First-principles data

B on a lattice site of the Σ5 (310) symmetric tilt boundary with [001] tilt axis in diamond-cubic Si, q = -1, areal solute density of 1 per 0.94 nm²; DD-PBE0 (remark: not checked against measurements; no finite-size charge correction); energy change on moving the solute from a substitutional site in bulk Si to the most stable segregation site -0.19 eV
initially clean Al(111) with 3.6 O atoms added per nm², recoil ejection of O from the surface, outermost surface O, 3-fold coordinated to Al, one run after a 9.299 eV kick straight out along the normal, lateral cell area 0.83 nm², 0 K; r2SCAN molecular dynamics; normal kinetic energy of the O atom at 68.94 fs 0.59 eV
bixbyite In2O3 in Ia-3, Mg on In's site next to Ti on In's site, charge +1, spin 1/2, on the In site with 6 O at a mean 2.18 Å and the In site with 6 O at a mean 2.19 Å, about C1 symmetry, nucleus: In with 6 O at 2.10 to 2.48 Å, 4.6 Å from the atom with the most spin; DFT-HSE06 (remark: a lower, rearranged state exists; the isotropic part lacks core polarization); A_iso(¹¹⁵In) -82.7 MHz; b(¹¹⁵In) (A∥ = a + 2b) 2.67 MHz
isolated Ta⁰–Hg⁰ atom pair, lowest state found, referenced to the free atoms; scalar-relativistic ωB97M-V (remark: not checked against measurements; lacks spin-orbit coupling, which matters here); E_int at R = 2 Å 5.263 eV; E_int at R = 2.2 Å 2.159 eV; E_int at R = 2.4 Å 0.742 eV; E_int at R = 2.6 Å 0.129 eV; E_int at R = 2.8 Å -0.110 eV
HfO2 (amorphous, 6.7 surface OH per nm²), Cl atom (bonded to Hf of the surface) of reacted SiMe2Cl2 (split into C2H6ClSi (on O) and Cl (on Hf)), adsorbed at a surface density of 0.84 × 10¹⁴ per cm²; HSE06 ΔSCF on r2SCAN+rVV10 geometries (remark: not checked against measurements; one small patch, and a learned potential made the glass; other products may be lower); core-level Cl 2p3/2 binding-energy shift (relative to Cl bonded to Si in gaseous SiMe2Cl2) -2.96 eV
gas-phase dissociation Zr(NH2)3(NMe2) → Zr(NH2)2(NMe2) + NH2; CCSD(T)//ωB97X-D3(BJ) (remark: not checked against measurements); ΔE_diss(0 K) 4.23 eV
gaseous SeH(NiPr2), name: (diisopropylamido)hydridoselenium; binary-encounter-Bethe (BEB) theory on Hartree-Fock orbitals with an ωB97M-V threshold (remark: this method missed its lab check); peak value of the total electron ionisation cross-section Q_ion 22.5 Å²
otherwise H-covered Ge(110), reaction F* + H* → HF(g) (recombinative desorption) at two top atoms that face each other across a trough (Ge-F and Sn-H), 1.36 nm² cell; HSE06-D3(BJ)//r2SCAN+rVV10 (remark: not checked against measurements); ΔE_rxn (separated products) 1.69 eV; reaction energy to the adsorbed products, before desorption 1.15 eV; desorption energy of the gas-phase product 0.54 eV